At the DFT (PBEsol) level, phenacite-type Ge3N4 (+2.4% strain applied along the [1-100] axis) shows a theoretical direct band gap of 1.975 eV.